formula  symmetry  system  theory  remark  result  experiment
MoS2  -  sheet, +0.5% uniaxial strain in its plane, at right angles to a shortest lattice vector  PBE  without LO-TO splitting  ω$_{max}$(Γ) 458 1/cm  -
CdCuO$_2$  R3m, no. 160  +0.5% uniaxial strain along [0001]  PBE  -  magnetization M 0.12 μ_B/atom  -
NiCuAl  P3m1, no. 156  -  MACE-MPA-0 (machine-learned potential)  -  K$_0$ 131 GPa  -
MgSnZn$_2$O$_4$  C2/m, no. 12  -  SevenNet-l3i5 (machine-learned potential)  -  formation energy -1.45 eV atom⁻¹  -
MgSn2O5  Cmcm  -  PBEsol  -  computed bandgap 1.90 eV  -
CaSrNF  R3m  -  vdW-DF-cx  -  computed bandgap 1.88 eV  -
Cs$_2$PtC$_2$  P$\bar{3}$m1, no. 164  -  r2SCAN  -  formation energy -0.23 eV atom⁻¹  -
cubic SrTiO$_3$  Pm$\bar{3}$m, no. 221  -  HSE06  -  computed smallest direct gap 3.636 eV  smallest direct gap 3.75 eV (cubic perovskite, Γ-Γ)